Simulation summary

According to DFT (PBEsol), IrWO₄ (I4₁md) (remark: doubtful: the cell and its end members may not have kept one structure) has a formation energy referenced to the P42/mnm phases of IrO₂ and WO₂ of 31.83 meV/atom.